{"compound": "HoRe2", "space_group": "P63/mmc", "method": "r²SCAN", "imaginary part of the interband dielectric function at 3 eV": 18, "imaginary part of the interband dielectric function at 5 eV": 11}
{"compound": "Ba3Ag2Si2", "space_group": "C2/m", "method": "r²SCAN", "imaginary part of the interband dielectric function at 0.5 eV": 18, "imaginary part of the interband dielectric function at 0.75 eV": 18, "imaginary part of the interband dielectric function at 1 eV": 19, "imaginary part of the interband dielectric function at 1.25 eV": 13, "imaginary part of the interband dielectric function at 1.5 eV": 14, "imaginary part of the interband dielectric function at 2 eV": 13}
{"compound": "ScZrAl2", "space_group": "Pmmm", "method": "r²SCAN", "imaginary part of the interband dielectric function at 3 eV": 14, "imaginary part of the interband dielectric function at 5 eV": 9.0}
{"compound": "Sc12Cu5In", "space_group": "Immm", "method": "r²SCAN", "imaginary part of the interband dielectric function at 0.5 eV": 61, "imaginary part of the interband dielectric function at 0.75 eV": 56, "imaginary part of the interband dielectric function at 1 eV": 40, "imaginary part of the interband dielectric function at 1.25 eV": 33, "imaginary part of the interband dielectric function at 1.5 eV": 28, "imaginary part of the interband dielectric function at 2 eV": 14}
{"compound": "LaPtGe3", "space_group": "I4mm", "method": "r²SCAN", "imaginary part of the interband dielectric function at 0.5 eV": 32, "imaginary part of the interband dielectric function at 0.75 eV": 24, "imaginary part of the interband dielectric function at 1 eV": 22, "imaginary part of the interband dielectric function at 1.25 eV": 22, "imaginary part of the interband dielectric function at 1.5 eV": 28, "imaginary part of the interband dielectric function at 2 eV": 28}
{"compound": "Y4ZrAs5", "space_group": "I4/m", "method": "r²SCAN", "imaginary part of the interband dielectric function at 3 eV": 11, "imaginary part of the interband dielectric function at 5 eV": 8.8}
{"compound": "AgAu4", "space_group": "C2/m", "method": "r²SCAN", "imaginary part of the interband dielectric function at 0.5 eV": 67, "imaginary part of the interband dielectric function at 0.75 eV": 17, "imaginary part of the interband dielectric function at 1 eV": 6.3, "imaginary part of the interband dielectric function at 1.25 eV": 3.1, "imaginary part of the interband dielectric function at 1.5 eV": 1.8, "imaginary part of the interband dielectric function at 2 eV": 0.95}
{"compound": "Y6CSe2S3", "space_group": "C2/m", "method": "r²SCAN", "imaginary part of the interband dielectric function at 3 eV": 3.2, "imaginary part of the interband dielectric function at 5 eV": 5.0}
{"compound": "Ca4AgAl3", "space_group": "Pmm2", "method": "r²SCAN", "imaginary part of the interband dielectric function at 0.5 eV": 50, "imaginary part of the interband dielectric function at 0.75 eV": 40, "imaginary part of the interband dielectric function at 1 eV": 33, "imaginary part of the interband dielectric function at 1.25 eV": 22, "imaginary part of the interband dielectric function at 1.5 eV": 17, "imaginary part of the interband dielectric function at 2 eV": 11}
{"compound": "Co4Ni4Rh", "space_group": "I4/mmm", "method": "r²SCAN", "imaginary part of the interband dielectric function at 3 eV": 15, "imaginary part of the interband dielectric function at 5 eV": 4.8}
{"compound": "Pd6PtZn", "space_group": "P4/mmm", "method": "r²SCAN", "imaginary part of the interband dielectric function at 0.5 eV": 111, "imaginary part of the interband dielectric function at 0.75 eV": 68, "imaginary part of the interband dielectric function at 1 eV": 50, "imaginary part of the interband dielectric function at 1.25 eV": 37, "imaginary part of the interband dielectric function at 1.5 eV": 30, "imaginary part of the interband dielectric function at 2 eV": 18}
{"compound": "Zr6PdPt", "space_group": "I4/mmm", "method": "r²SCAN", "imaginary part of the interband dielectric function at 3 eV": 13, "imaginary part of the interband dielectric function at 5 eV": 10}
{"compound": "Sr2AuZn2", "space_group": "Amm2", "method": "r²SCAN", "imaginary part of the interband dielectric function at 3 eV": 7.5, "imaginary part of the interband dielectric function at 5 eV": 3.6}
{"compound": "Sr2RhPd3Sb4", "space_group": "P-4m2", "method": "r²SCAN", "imaginary part of the interband dielectric function at 0.5 eV": 61, "imaginary part of the interband dielectric function at 0.75 eV": 41, "imaginary part of the interband dielectric function at 1 eV": 30, "imaginary part of the interband dielectric function at 1.25 eV": 21, "imaginary part of the interband dielectric function at 1.5 eV": 13, "imaginary part of the interband dielectric function at 2 eV": 8.6}
{"compound": "Pd5CuGe", "space_group": "C2/c", "method": "r²SCAN", "imaginary part of the interband dielectric function at 3 eV": 10, "imaginary part of the interband dielectric function at 5 eV": 5.1}
{"compound": "LuCuSn", "space_group": "P63mc", "method": "r²SCAN", "imaginary part of the interband dielectric function at 3 eV": 12, "imaginary part of the interband dielectric function at 5 eV": 8.6}